Task: estimate the result of a mean-field microkinetic model on optB88-vdW//rev-vdW-DF2 (worse than guessing on published processes) for thermal ALD of Rh on Rh(111) from Rh(acac)(CO)2, then CH3CH2OH (doses: 10 Pa for 2 s then 100 Pa for 10 s, with 5 s purges, acac: acetylacetonate) (remark: this model missed its lab check; the model has no sink for the precursor's carbon, so any that stays limits growth; saturation is unsure, as dense layers rebuild the surface; unlimited, CVD-like growth from an endless supply of gas, with solid C favoured).
Answer: net Rh atom uptake per ALD cycle at 200 °C 0.30 atoms/nm²